Q: What does DFT (PBEsol) give for the O adatom on the (100) surface of titanium nitride (TiN) (space group Fm-3m) (unreconstructed, with the step along [010], on the vicinal (501) surface with terraces 10.5 Å wide, one O per 8.4 Å of step, with O at the step, bonded to 1 N of the step's foot, 1 Ti of the terrace and 1 Ti of the step's foot)?
A: The Δz above the unrelaxed step-edge atoms is -0.87 Å, the lateral distance from the unrelaxed step edge (positive towards the lower terrace) is 2.73 Å and the closest O-N contact is 1.46 Å.

Q: What does DFT (PBEsol) give for adsorbed atomic Cl on the (110) surface of RuAl (space group Pm-3m) (unreconstructed, with the step along [1-11], on the vicinal (5 4 -1) surface with terraces 10.9 Å wide, one Cl per 10.3 Å of step, with Cl at the step, bonded to 1 Al of the step's edge, 1 Ru of the step's edge and 1 Ru of the terrace)?
A: The Δz above the unrelaxed step-edge atoms is 1.80 Å, the lateral distance from the unrelaxed step edge (positive towards the lower terrace) is -0.53 Å and the closest Cl-Al contact is 2.33 Å.